Within HSE06, Ti2PdNi3Al2 [P-4m2] (+4.5% shear strain between [001] and [100]) is found to have a calculated band-gap energy of 0.00 eV.
CsK2TlCl4 [P2/m] (+0.8% biaxial strain in the (001) plane) was studied in r2SCAN (remark: without LO-TO splitting), where its ω_max(Γ) equals 155 1/cm.